Computed values

Crystal; System; Method; Remark; Result
the aqueous cleavage of the In-P bond of In(OH)2(H2O)-PH2 (a cluster model of InP) by HF; 4 further explicit waters, etchant at 1 mol/L, a path on which the metal first binds the new group; ωB97M-V/SMD//B3LYP-D4; "this method missed its lab check; the metal has fewer neighbors than in many solids, so may react far more easily than its film; the metal may hold too few waters; ωB97M-V's barriers on metals are below measured ones"; "Δ‡G at 25 °C (greatest increase from the reactants or any preceding local minimum, counting those off the path) 83.2 kJ mol⁻¹; log10(k_Eyring/s⁻¹) per bond at 25 °C with 1 mol/L etchant -1.8"
wet-chemical step in which aqueous OH⁻ breaks the Si-Cl bond on post-halogen-etch silicon (modeled as the cluster Si(SiH3)3-Cl); microsolvated by 4 extra waters, 1 mol/L etchant, associative route; LC-ωPBE-D3(BJ)/SMD//B3LYP-D4; "this method missed its lab check; rough, as its top isn't a saddle"; "largest free energy barrier at 25 °C measured from the reactants or any preceding minimum 33.3 kJ mol⁻¹; log10(k_Eyring/s⁻¹) per bond at 25 °C with 1 mol/L etchant 7.0"
silicon nitride wet-etch step in which aqueous HF with HCl breaks the Si-N bond of the model cluster Si(OH)2F-NHSiH3; associative mechanism, 3 additional explicit waters, preformed etchant complex at 1 mol/L; r2SCAN-D4/SMD//B3LYP-D4; "this method missed its lab check; ωB97M-V's Si-N barriers are far below those from measured etch rates"; "largest free energy barrier at 25 °C measured from the reactants or any preceding minimum 29.4 kJ mol⁻¹; log10 of the Eyring rate constant per bond (s⁻¹) at 25 °C and 1 M preassociated etchant 7.6"
the aqueous cleavage of the Si-O bond of Si(OH)3-OSiH3 (a cluster model of SiO2) by H3PO4; 6 further explicit waters, etchant at 1 mol/L, an alternative to the lowest path found, associative path; PBE0-D3(BJ)/SMD//B3LYP-D4; this method missed its lab check; largest free energy barrier at 25 °C measured from the reactants or any preceding minimum 72.8 kJ mol⁻¹
Ge–Si bond cleavage in GeH2F-SiH3 (a cluster model of SiGe) by HF2⁻ in aqueous solution; microsolvated by 3 extra waters, 1 mol/L etchant, associative route; ωB97M-V/SMD//B3LYP-D4; "this method missed its lab check; rough, as its top isn't a saddle; ωB97M-V's barriers for Ge and SiGe are far above those from measured etch rates"; "largest free energy barrier at 25 °C measured from the reactants or any preceding minimum 150.2 kJ mol⁻¹; log10(k_Eyring/s⁻¹) per bond at 25 °C with 1 mol/L etchant -13.5; log k2 (Eyring, per bond, k2 in M⁻¹ s⁻¹, 25 °C, infinite dilution) -13.5"
aqueous reaction ZrF3-OSi(OH)3 + HCl (Zr–O cleavage, Zr silicate cluster model); with 3 extra waters treated explicitly, 1 mol L⁻¹ preassembled etchant, metal first coordinates the incoming group; r2SCAN-D4/SMD//B3LYP-D4; "this method missed its lab check; the metal has fewer neighbors than in many solids, so may react far more easily than its film; the metal may hold too few waters; ωB97M-V's barriers on metals are below measured ones; forms with a further bridge, which can be much lower, were left out"; "largest free energy barrier at 25 °C measured from the reactants or any preceding minimum 40.9 kJ mol⁻¹; log10 of the Eyring rate constant per bond (s⁻¹) at 25 °C and 1 M preassociated etchant 5.6"
Si–Si bond cleavage in the silicon cluster model SiH(SiH3)F-SiH3 by OH⁻ in the presence of N(CH3)4⁺ in aqueous solution; associative mechanism, 3 additional explicit waters, preformed etchant complex at 1 mol/L; r2SCAN-D4/SMD//B3LYP-D4; this method missed its lab check; "largest free energy barrier at 25 °C measured from the reactants or any preceding minimum 33.1 kJ mol⁻¹; log10 of the Eyring rate constant per bond (s⁻¹) at 25 °C and 1 M preassociated etchant 7.0"
aqueous-phase Si–N bond breaking by H3PO4 in silicon nitride modeled by the SiF3-NHSiF3 cluster; 3 additional explicit water molecules, 1 M etchant, associative pathway, not the lowest path found; ωB97M-V/SMD//B3LYP-D4; "this method missed its lab check; ωB97M-V's Si-N barriers are far below those from measured etch rates"; largest free energy barrier at 25 °C measured from the reactants or any preceding minimum 49.3 kJ mol⁻¹
HCl attack on a ScCl2(H2O)-NHSc(OH)2(H2O) cluster representing ScN with Sc–N bond rupture in aqueous medium; with 3 extra waters treated explicitly, 1 mol L⁻¹ preassembled etchant, metal first coordinates the incoming group; PBE0-D3(BJ)/SMD//B3LYP-D4; "this method missed its lab check; the metal has fewer neighbors than in many solids, so may react far more easily than its film; the metal may hold too few waters; ωB97M-V's barriers on metals are below measured ones; forms with a further bridge, which can be much lower, were left out"; "largest free energy barrier at 25 °C measured from the reactants or any preceding minimum 60.9 kJ mol⁻¹; log10 of the Eyring rate constant per bond (s⁻¹) at 25 °C and 1 M preassociated etchant 2.1"
cleavage of the Ge–Ge bond in Ge(GeH3)(OH)F-GeH3 (Ge cluster model) by F⁻ in aqueous solution; 3 additional explicit water molecules, 1 M etchant, associative pathway, not the lowest path found; r2SCAN-D4/SMD//B3LYP-D4; "this method missed its lab check; rough, as a constrained structure stands in for a saddle; ωB97M-V's barriers for Ge and SiGe are far above those from measured etch rates"; largest free energy barrier at 25 °C measured from the reactants or any preceding minimum 109.1 kJ mol⁻¹
the aqueous cleavage of the Si-H bond of Si(CH3)3-H (a cluster model of hydrogen-rich SiC or SiCO) by OH⁻; 3 further explicit waters, etchant at 1 mol/L, associative path; PBE0-D3(BJ)/SMD//B3LYP-D4; this method missed its lab check; "largest free energy barrier at 25 °C measured from the reactants or any preceding minimum 85.9 kJ mol⁻¹; log10(k_Eyring/s⁻¹) per bond at 25 °C with 1 mol/L etchant -2.3"
HBr attack on a GeH2(OH)-SeGeH3 cluster representing GeSe with Ge–Se bond rupture in aqueous medium; direct mechanism with no adduct intermediate, 3 additional explicit waters, preformed etchant complex at 1 mol/L; LC-ωPBE-D3(BJ)/SMD//B3LYP-D4; "this method missed its lab check; the vibrations don't confirm a saddle"; "largest free energy barrier at 25 °C measured from the reactants or any preceding minimum 66.7 kJ mol⁻¹; log10 of the Eyring rate constant per bond (s⁻¹) at 25 °C and 1 M preassociated etchant 1.1"
wet-etch step in which aqueous H2O2 breaks the Ga-O bond of the Ga2O3 cluster model GaCl2(H2O)-OGa(OH)2(H2O) while keeping its own O-O bond; with 3 extra explicit water molecules and 1 M etchant, route where the new group first attaches to the metal; ωB97M-V/C-PCM//B3LYP-D4; "this method missed its lab check; the metal has fewer neighbors than in many solids, so may react far more easily than its film; the metal may hold too few waters; ωB97M-V's barriers on metals are below measured ones; forms with a further bridge, which can be much lower, were left out"; "largest free energy barrier at 25 °C measured from the reactants or any preceding minimum 27.9 kJ mol⁻¹; log10(k_Eyring/s⁻¹) per bond at 25 °C with 1 mol/L etchant 7.9"
H3PO4 attack on a Si(OH)3-OSi(OH)2F cluster representing SiO2 with Si–O bond rupture in aqueous medium; microsolvated by 3 extra waters, 1 mol/L etchant, associative route; PBE0-D3(BJ)/SMD//B3LYP-D4; this method missed its lab check; "largest free energy barrier at 25 °C measured from the reactants or any preceding minimum 70.0 kJ mol⁻¹; log10(k_Eyring/s⁻¹) per bond at 25 °C with 1 mol/L etchant 0.5"
the aqueous oxidation of the Ge-Ge bond of Ge(OH)2F-GeH3 (a cluster model of germanium) by H2O2; 3 further explicit waters, etchant at 1 mol/L, multistep oxidation; r2SCAN-D4/SMD//B3LYP-D4; "this method missed its lab check; ωB97M-V's barriers for Ge and SiGe are far above those from measured etch rates"; "largest free energy barrier at 25 °C measured from the reactants or any preceding minimum 59.7 kJ mol⁻¹; log10(k_Eyring/s⁻¹) per bond at 25 °C with 1 mol/L etchant 2.3"
aqueous acid attack by H3O⁺ on cluster-modeled InAs (In(OH)2(H2O)-AsH2) with hydrolytic In-As bond rupture; extra explicit H2O: 3, etchant: 1 mol/L, reaction type: hydrolysis; ωB97M-V/C-PCM//B3LYP-D4; "this method missed its lab check; the metal has fewer neighbors than in many solids, so may react far more easily than its film; the metal may hold too few waters; ωB97M-V's barriers on metals are below measured ones"; "largest free energy barrier at 25 °C measured from the reactants or any preceding minimum 110.4 kJ mol⁻¹; log10(k_Eyring/s⁻¹) per bond at 25 °C with 1 mol/L etchant -6.5"
W–N bond cleavage in WO2(OH)-NHWO2OH (a cluster model of the oxidized tungsten nitride surface) by F⁻ in aqueous solution; with 3 extra explicit water molecules and 1 M etchant, route where the new group first attaches to the metal; ωB97M-V/SMD//B3LYP-D4; "this method missed its lab check; the metal has fewer neighbors than in many solids, so may react far more easily than its film; the metal may hold too few waters; ωB97M-V's barriers on metals are below measured ones; forms with a further bridge, which can be much lower, were left out"; "largest free energy barrier at 25 °C measured from the reactants or any preceding minimum 34.0 kJ mol⁻¹; log10(k_Eyring/s⁻¹) per bond at 25 °C with 1 mol/L etchant 6.8"
H3PO4 attack on a Zr(OH)F2-OZr(OH)3 cluster representing ZrO2 with Zr–O bond rupture in aqueous medium; alternative path (not the lowest found) with the incoming ligand adding to the metal first, 3 extra explicit waters, 1 M etchant; PBE0-D3(BJ)/SMD//B3LYP-D4; "this method missed its lab check; the metal has fewer neighbors than in many solids, so may react far more easily than its film; the metal may hold too few waters; ωB97M-V's barriers on metals are below measured ones; forms with a further bridge, which can be much lower, were left out"; largest free energy barrier at 25 °C measured from the reactants or any preceding minimum 53.8 kJ mol⁻¹
H3PO4-mediated hydrolytic rupture of the Si-H bond in Si(OSiH3)2(SiH3)-H (aq), a cluster model of the native oxide on Si; 3 additional explicit water molecules, 1 M etchant, associative pathway, not the lowest path found; r2SCAN-D4/SMD//B3LYP-D4; this method missed its lab check; largest free energy barrier at 25 °C measured from the reactants or any preceding minimum 80.0 kJ mol⁻¹
Mo–O bond cleavage in MoO2(OH)-OMoO2OH (a cluster model of MoO3) by OH⁻ in aqueous solution; with 1 more explicit water and 1 M etchant, by hydrolysis; ωB97M-V/SMD//B3LYP-D4; "this method missed its lab check; the metal has fewer neighbors than in many solids, so may react far more easily than its film; the metal may hold too few waters; with so few waters the barrier may be far off; ωB97M-V's barriers on metals are below measured ones; forms with a further bridge, which can be much lower, were left out"; "largest free energy barrier at 25 °C measured from the reactants or any preceding minimum 11.5 kJ mol⁻¹; log10(k_Eyring/s⁻¹) per bond at 25 °C with 1 mol/L etchant 10.8"
oxidative attack of aqueous HO2⁻ on the Si–Ge bond of the Si(OH)F2–GeH3 cluster model of SiGe; microsolvated by 3 additional H2O, c(etchant) = 1 mol/L, oxidation in multiple steps; ωB97M-V/SMD//B3LYP-D4; "this method missed its lab check; another of the molecules may react from a side branch more easily; rough, as its top isn't a saddle; ωB97M-V's barriers for Ge and SiGe are far above those from measured etch rates"; "largest free energy barrier at 25 °C measured from the reactants or any preceding minimum 47.3 kJ mol⁻¹; log10(k_Eyring/s⁻¹) per bond at 25 °C with 1 mol/L etchant 4.5"
the aqueous cleavage of the Ge-O bond of GeF3-OGe(OH)3 (a cluster model of GeO2) by H2O2 (keeping its O-O bond); 3 further explicit waters, etchant at 1 mol/L, associative path; PBE0-D3(BJ)/SMD//B3LYP-D4; this method missed its lab check; "Δ‡G at 25 °C (greatest increase from the reactants or any preceding local minimum, counting those off the path) 40.3 kJ mol⁻¹; log10(k_Eyring/s⁻¹) per bond at 25 °C with 1 mol/L etchant 5.7"
the aqueous cleavage of the Si-N bond of Si(NH2)2-NH in the ring Si(NH2)2NH(SiH2NH)3 (a cluster model of silicon nitride) by acid hydrolysis with H3O⁺; 3 further explicit waters, etchant at 1 mol/L, a second alternative to the lowest path found, associative path; ωB97M-V/C-PCM//B3LYP-D4; "this method missed its lab check; ωB97M-V's Si-N barriers are far below those from measured etch rates"; largest free energy barrier at 25 °C measured from the reactants or any preceding minimum 72.1 kJ mol⁻¹
O-O-bond-conserving cleavage of the Si-N bond of Si(NHSiH3)2(NH2)-NHSiH3 by anionic HO2⁻ in water (cluster model of silicon nitride); microsolvated by 3 extra waters, 1 mol/L etchant, associative route; PBE0-D3(BJ)/SMD//B3LYP-D4; "this method missed its lab check; ωB97M-V's Si-N barriers are far below those from measured etch rates"; "largest free energy barrier at 25 °C measured from the reactants or any preceding minimum 53.1 kJ mol⁻¹; log10(k_Eyring/s⁻¹) per bond at 25 °C with 1 mol/L etchant 3.5"
Ta–O bond cleavage in TaO(OH)2-OTaO(OH)2 (a cluster model of Ta2O5) by H2PO4⁻ in aqueous solution; alternative path (not the lowest found) with the incoming ligand adding to the metal first, 3 extra explicit waters, 1 M etchant; r2SCAN-D4/SMD//B3LYP-D4; "this method missed its lab check; rough, as a constrained structure stands in for a saddle; the metal has fewer neighbors than in many solids, so may react far more easily than its film; the metal may hold too few waters; ωB97M-V's barriers on metals are below measured ones; forms with a further bridge, which can be much lower, were left out"; largest free energy barrier at 25 °C measured from the reactants or any preceding minimum 54.9 kJ mol⁻¹
Si–Si bond oxidation in Si(SiH3)(OH)2-SiH3 (Si cluster model) by aqueous HO2⁻; no further explicit waters, etchant at 1 mol/L, an alternative to the lowest path found, multistep oxidation; LC-ωPBE-D3(BJ)/SMD//B3LYP-D4; "this method missed its lab check; with so few waters the barrier may be far off"; largest free energy barrier at 25 °C measured from the reactants or any preceding minimum 60.5 kJ mol⁻¹
the aqueous cleavage of the Si-O bond of Si-OH at a corner of the cage Si4O6, whose other corners bear H (a cluster model of SiO2) by water; 3 further explicit waters, in pure water, associative path; ωB97M-V/C-PCM//B3LYP-D4; this method missed its lab check; "largest free energy barrier at 25 °C measured from the reactants or any preceding minimum 56.9 kJ mol⁻¹; log10 of the reaction rate per bond in 1/s from the Eyring equation for pure water at 25 °C 2.8"
silicon nitride wet-etch step in which H2O cleaves the Si-N bond of the model cluster Si(OH)3-NHSi(OH)3 in aqueous solution; 3 further explicit waters, in pure water, a second alternative to the lowest path found, associative path; LC-ωPBE-D3(BJ)/SMD//B3LYP-D4; "this method missed its lab check; ωB97M-V's Si-N barriers are far below those from measured etch rates"; largest free energy barrier at 25 °C measured from the reactants or any preceding minimum 71.5 kJ mol⁻¹
oxidation of the Ge–H bond in the Ge cluster model GeH(GeH3)(OH)-H by H2O2 in aqueous solution; microsolvated by 3 additional H2O, c(etchant) = 1 mol/L, oxidation in multiple steps; ωB97M-V/C-PCM//B3LYP-D4; "this method missed its lab check; ωB97M-V's barriers for Ge and SiGe are far above those from measured etch rates"; "largest free energy barrier at 25 °C measured from the reactants or any preceding minimum 160.7 kJ mol⁻¹; log10(k_Eyring/s⁻¹) per bond at 25 °C with 1 mol/L etchant -15.4"
the aqueous cleavage of the Hf-O bond of Hf(OSiH3)2(OH)-OSiH3 (a cluster model of a silicate of Hf) by HF with H3O⁺; 3 further explicit waters, etchant at 1 mol/L, its parts already together, a path on which the metal first binds the new group; PBE0-D3(BJ)/SMD//B3LYP-D4; "this method missed its lab check; the metal has fewer neighbors than in many solids, so may react far more easily than its film; the metal may hold too few waters; ωB97M-V's barriers on metals are below measured ones; forms with a further bridge, which can be much lower, were left out"; "Δ‡G at 25 °C (greatest increase from the reactants or any preceding local minimum, counting those off the path) 37.2 kJ mol⁻¹; log10 of the Eyring rate constant per bond (s⁻¹) at 25 °C and 1 M preassociated etchant 6.3"
Si–N bond cleavage in Si(NH2)2(OH)-NH2 (a silicon nitride cluster model) by OH⁻ with N(CH3)4⁺ in aqueous solution; associative mechanism, 3 additional explicit waters, preformed etchant complex at 1 mol/L; r2SCAN-D4/SMD//B3LYP-D4; "this method missed its lab check; ωB97M-V's Si-N barriers are far below those from measured etch rates"; "largest free energy barrier at 25 °C measured from the reactants or any preceding minimum 63.6 kJ mol⁻¹; log10 of the Eyring rate constant per bond (s⁻¹) at 25 °C and 1 M preassociated etchant 1.6"
rupture of the Hf-O bond in Hf(OH)3-OAl(OH)2(H2O), a doped or mixed HfO2 cluster model, by HCl (aq); direct mechanism with no adduct intermediate, 3 additional explicit waters, preformed etchant complex at 1 mol/L; ωB97M-V/C-PCM//B3LYP-D4; "this method missed its lab check; the metal has fewer neighbors than in many solids, so may react far more easily than its film; the metal may hold too few waters; ωB97M-V's barriers on metals are below measured ones; forms with a further bridge, which can be much lower, were left out"; "Δ‡G at 25 °C (greatest increase from the reactants or any preceding local minimum, counting those off the path) 47.4 kJ mol⁻¹; log10 of the Eyring rate constant per bond (s⁻¹) at 25 °C and 1 M preassociated etchant 4.5"